Simulation summary

According to GGA-PBEsol, antiperovskite Sc3InN (Pm-3m) (compare: mixture) has a DFT energy gap at the PBEsol level of 0.00 eV.